formula	symmetry	case	functional	result
Ti2MnFePd2Al2	P-4m2	-	DFT (PBEsol)	net magnetization 0.10 μ_B/atom
hexagonal YIn3C3	P63/mmc	-	DFT (PBEsol)	bulk elastic modulus 122 GPa
orthorhombic C10H4F2O2S	Pnma	at 1.5 GPa	r²SCAN+D3(BJ)	hole eff. mass (directional harmonic avg.) 5.988 m_e
BeZn5S5Se	P3m1	-	HSE06 hybrid DFT	calculated energy band gap 3.00 eV